formula; case; theory; remark; s contribution to the local spin moment in the PAW sphere [electrons]; p contribution to the atom's net spin in its projector augmented-wave (PAW) sphere [electrons]
amorphous InGaZnO4 of low density (5.53 g/cm³); "O atom (neighbours Ga at 1.81 Å (which has 4 O), Zn at 1.97 Å (4 O), In at 2.15 Å (5 O); 2.81 Å from the defect) at an O vacancy (charge +1; the missing O was bonded to 2 In and 1 Ga; nearest metals Ga at 1.3 Å, In at 1.9 Å, In at 2.7 Å, Ga at 3.3 Å and Zn at 3.6 Å)"; DFT-r2SCAN; "a learned potential made the glass; this form is never the stable one in HSE06"; 0.003; 0.052